Simulation summary

orthorhombic Cl3F6HOPSb (Pnma) by HSE06 -> calculated least direct gap 6.70 eV
triclinic CrMoO7V (P-1) by HSE06 -> calculated least direct gap 3.91 eV, density 3.70 g/cm³, energy above competing phases 12 meV/atom
tetragonal strontium hydride iodide (SrHI) (P4/nmm) by HSE06 -> calculated least direct gap 4.19 eV
monoclinic Er3S6Sc (P21/m) by HSE06 (remark: 4f levels left out) -> calculated least direct gap 1.82 eV